Simulation summary

reaction Si2H6* → 2 SiH3* on Ni-terminated δ-Ni2Si(100) (axes b < a < c) precovered with 5.7 Cl per nm², 1.05 nm² of surface per periodic cell; rev-vdW-DF2 (remark: a lower path, on which other bonds change too, may exist); Si-Si distance in the transition state (breaking bond) 3.35 Å; magnitude of the transition state's imaginary frequency (rigid slab) 52 cm-1; net Bader charge on the adsorbate in the transition state 0.27 e; zero-point correction to the forward barrier -0.05 eV